## 15R-silicon carbide, Zn(Si) (site 3 of 5), 1 in 35
PBEsol results
remark: doubtful: the cell isn't fully relaxed
M_tot per cell: 0.769 μ_B
largest local magnetic moment (spin contribution): 0.079 μ_B

## TaMo [P4/nmm, No. 129]
HSE12s results
theoretical Eg: 0.0 eV

## InAlGa4PAs5 [Cm, No. 8]
GFN1-xTB (tight binding) results
shear modulus (VRH average): 28.01 GPa
E_VRH: 73.04 GPa
highest Γ-point phonon frequency of the simulation cell: 385.0 cm-1
E_mix (ref. InAl5PAs5 and InGa5PAs5, both Cm): -16.60 meV per atom
polycrystalline Poisson's ratio ν (Hill average): 0.304
Vickers hardness (empirical model): 4.230 GPa

## Y2Co3Ge [P6_3/mmc, No. 194], V(Ge)⁰, 36-atom cell, from the pure elements
r2SCAN results
remark: doubtful: the cells may be in different spin or electronic states, so their differences needn't come from the stated change
formation enthalpy: 1.0 eV